Computed values

| formula | space group | case | theory | calculated band gap [eV] |
|---|---|---|---|---|
| TiVNi₂Si₃Ge | #12 | - | N12 | 0.00 |
| Sc2CoSiGe | C2/m | - | r2SCAN+rVV10 | 0.00 |
| NbIrCuAl | #216 | - | DFT (LDA) | 0.00 |
| Cu2SnS2Se | Cmc21 | (110) surface, 5.8 Å film | WC | 0.70 |